shorted ferroelectric capacitor whose IrO2(110) electrodes meet the P4mm PbTiO3(001) film with their O planes, 11 cation planes thick, ending in TiO2, rutile IrO2 strained to fit the film, abrupt single-domain model by r²SCAN+rVV10 (remark: not checked against measurements; an electrode reconstructed; a band edge is near the Fermi level in r2SCAN+rVV10, so carriers may spill into the film) => fraction of the bulk out-of-plane polarization retained at the center of the film 87 %
zero-bias MIM junction of FE HfO2(111) (Pca2_1) with Re(0001) on both sides, 6 cation layers thick, hcp Re strained to match the film, abrupt interfaces, single domain, polarization relative to cubic fluorite by r²SCAN+rVV10 (remark: not checked against measurements) => fraction of the bulk out-of-plane polarization retained at the center of the film 107 %